Computed values

LAK on r2SCAN geometries run on amorphous In-Ga-Zn oxide (In:Ga:Zn = 2:1:1), Zn atom (bonded to 4 O; 2.61 Å from the defect) at interstitial H (charge -1; as a hydroxyl; nearest metals In at 2.6 Å, Zn at 2.6 Å, In at 2.6 Å, In at 2.6 Å and Zn at 2.7 Å) (remark: such values missed their lab check; a learned potential made the glass; it may ionize in a larger cell; metals trap two of the electrons, and in HSE06 such forms are almost never as stable as charge +1) finished: zinc-67 quadrupolar coupling C_Q = 34.0 MHz
LAK on r2SCAN geometries run on low-density amorphous InGaZnO4 (5.24 g/cm³), Zn atom (bonded to 4 O; 3.93 Å from the defect) at an O vacancy holding two H (charge +2; as one H on metal and a hydroxyl; the missing O was bonded to 2 Ga and 1 Zn; nearest metals Ga at 1.7 Å, Ga at 1.9 Å, In at 4.0 Å, Ga at 4.0 Å and Zn at 4.2 Å) (remark: such values missed their lab check; a learned potential made the glass) finished: zinc-67 quadrupolar coupling C_Q = 27.5 MHz
HSE06 on r2SCAN geometries run on a-InGaZnO (In:Ga:Zn = 1:3:6), Zn atom (bonded to 5 O; 3.51 Å from the defect) at an O vacancy holding one H (charge -1; as H on metal; the missing O was bonded to 1 In, 1 Ga and 2 Zn; nearest metals Ga at 1.9 Å, Zn at 2.0 Å, Zn at 2.3 Å, In at 2.9 Å and Zn at 3.5 Å) (remark: such values missed their lab check; a learned potential made the glass; it may ionize in a larger cell; metals trap two of the electrons, and in HSE06 such forms are almost never as stable as charge +1) finished: zinc-67 quadrupolar coupling C_Q = -18.4 MHz
HSE06 on r2SCAN geometries run on a-InGaZnO (In:Ga:Zn = 3:1:2), Zn atom (bonded to 4 O; 3.22 Å from the defect) at an O vacancy holding one H (charge +1; as H on metal; the missing O was bonded to 3 In and 1 Ga; nearest metals In at 2.0 Å, In at 2.2 Å, In at 2.3 Å, Ga at 2.8 Å and Zn at 3.2 Å) (remark: such values missed their lab check; a learned potential made the glass) finished: zinc-67 quadrupolar coupling C_Q = 13.2 MHz
HSE06 on r2SCAN geometries run on amorphous In-Ga-Zn oxide (In:Ga:Zn = 5:1:6), Zn atom (bonded to 4 O; 3.39 Å from the defect) at interstitial H (charge -1; as H on metal; nearest metals Zn at 1.9 Å, In at 2.0 Å, In at 2.2 Å, Zn at 3.2 Å and Ga at 3.3 Å) (remark: such values missed their lab check; a learned potential made the glass; usually not the lowest form at this charge) finished: zinc-67 quadrupolar coupling C_Q = 17.6 MHz
LAK on r2SCAN geometries run on a-InGaZnO (In:Ga:Zn = 1:2:1), Zn atom (bonded to 4 O at 1.88 to 2.17 Å), defect-free quenched configuration #1 (remark: such values missed their lab check; a learned potential made the glass) finished: zinc-67 quadrupolar coupling C_Q = 25.2 MHz
LAK on r2SCAN geometries run on amorphous In-Zn oxide (In:Zn = 1:3), Zn atom (bonded to 4 O; 3.41 Å from the defect) at an O vacancy holding two H (charge +2; as one H on metal and a hydroxyl; the missing O was bonded to 2 In and 2 Zn; nearest metals Zn at 1.8 Å, Zn at 2.3 Å, In at 2.5 Å, In at 2.6 Å and Zn at 2.8 Å) (remark: such values missed their lab check; a learned potential made the glass) finished: zinc-67 quadrupolar coupling C_Q = 36.2 MHz
HSE06 on r2SCAN geometries run on amorphous GaZnO_x (Ga/Zn = 1/2), Zn atom (bonded to 4 O; 3.25 Å from the defect) at interstitial H (charge -1; as H on metal; nearest metals Zn at 1.7 Å, Zn at 1.7 Å, Zn at 2.8 Å, Ga at 2.8 Å and Zn at 3.1 Å) (remark: such values missed their lab check; a learned potential made the glass; usually not the lowest form at this charge) finished: zinc-67 quadrupolar coupling C_Q = 26.4 MHz
DFT-r2SCAN run on a-InGaZnO (In:Ga:Zn = 1:1:4), Zn atom (bonded to 3 O; 3.88 Å from the defect) at an O vacancy holding two H (charge 0; as two H on metals; the missing O was bonded to 1 In and 3 Zn; nearest metals Zn at 1.9 Å, Zn at 2.1 Å, Zn at 2.3 Å, In at 2.6 Å and Zn at 3.1 Å) (remark: such values missed their lab check; a learned potential made the glass) finished: zinc-67 quadrupolar coupling C_Q = 44.3 MHz, asymmetry parameter η of the electric field gradient tensor = 0.86
DFT-r2SCAN run on a-InGaZnO (In:Ga:Zn = 1:3:2), Zn atom (neighbours O at 1.88, 2.02 and 2.27 Å; H at 1.57 Å; nearest metal Zn at 3.11 Å; 1.57 Å from the defect) at an O vacancy holding two H (charge 0; as two H on metals; the missing O was bonded to 1 Ga and 3 Zn; nearest metals Ga at 1.8 Å, Zn at 2.0 Å, Zn at 2.2 Å, Zn at 2.2 Å and Ga at 3.0 Å) (remark: such values missed their lab check; a learned potential made the glass; the sign means little, as η is near 1) finished: zinc-67 quadrupolar coupling C_Q = 38.1 MHz, asymmetry parameter η of the electric field gradient tensor = 0.90
LAK on r2SCAN geometries run on a-InGaZnO (In:Ga:Zn = 1:1:2), Zn atom (bonded to 4 O; 2.74 Å from the defect) at an O vacancy holding one H (charge -1; as H on metal; the missing O was bonded to 2 In and 2 Zn; nearest metals Zn at 1.6 Å, In at 1.9 Å, Zn at 2.3 Å, In at 2.8 Å and Zn at 3.5 Å) (remark: such values missed their lab check; a learned potential made the glass; metals trap two of the electrons, and in HSE06 such forms are almost never as stable as charge +1) finished: zinc-67 quadrupolar coupling C_Q = 19.9 MHz
LAK on r2SCAN geometries run on a-InGaZnO (In:Ga:Zn = 2:1:2), Zn atom (bonded to 3 O; to 4 O without the defect; 3.84 Å from the defect) at interstitial H (charge -1; as a hydroxyl; nearest metals Zn at 2.5 Å, In at 2.7 Å, Ga at 2.7 Å, Ga at 2.9 Å and Ga at 3.0 Å) (remark: such values missed their lab check; a learned potential made the glass; it may ionize in a larger cell; metals trap two of the electrons, and in HSE06 such forms are almost never as stable as charge +1; includes a lasting rearrangement of the glass; the sign means little, as η is near 1) finished: zinc-67 quadrupolar coupling C_Q = 17.2 MHz